Computed values

When Fm-3m MgO(100) on I-42d MgGeAs2(001) is calculated with r2SCAN+rVV10, the ideal work of separation is 0.357 J/m2, the closest atomic contact across the interface is 2.81 Å and the interfacial dipole energy is -0.256 eV.
We ran r2SCAN+rVV10 on an orthorhombic ThSe2 (001)/monoclinic Nb2O5 (111) stack and found that its ideal work of separation is 1.08 J/m2, its closest atomic contact across the interface is 2.28 Å and its interfacial dipole energy is 0.153 eV.
When a tetragonal Pd4Se (110)/TiSi2 (111) (Fddd) stack is calculated with r2SCAN+rVV10, the ideal work of separation is 3.91 J/m2, the closest atomic contact across the interface is 2.32 Å and the Φ(film) − Φ(substrate) is 0.361 eV.
We ran r2SCAN+rVV10 on P63/mcm Hf5Al3N(10-10) on R-3 CaSnF6(01-12) (remark: this method failed a lab check: work of separation) and found that its ideal work of separation is 1.40 J/m2.
We ran r2SCAN+rVV10 on a cubic PdCu3 (100)/orthorhombic SrH2 (100) stack (remark: this method failed a lab check: work of separation) and found that its ideal work of separation is 1.89 J/m2.
We ran r2SCAN+rVV10 on a tetragonal Sn (101)/trigonal Pd3P2S8 (0001) stack (remark: this method failed a lab check: work of separation) and found that its ideal work of separation is 0.147 J/m2.
When a cubic NaBr (100)/cubic GaAs (110) stack is calculated with r2SCAN+rVV10, the ideal work of separation is 0.187 J/m2, the closest atomic contact across the interface is 2.95 Å and the interfacial dipole energy is -0.546 eV.
We ran r2SCAN+rVV10 on a cubic BP (110)/cubic CdTe (110) stack and found that its ideal work of separation is 0.756 J/m2, its closest atomic contact across the interface is 2.39 Å and its interfacial dipole energy is 0.934 eV.